Calculated properties

## K2Na2TeO5 (C2)
r2SCAN+rVV10 results
magnetic moment per atom: 0.00 μ_B/atom

## Li4MgNiSn2 (R3m)
r²SCAN results
magnetic moment per atom: 0.00 μ_B/atom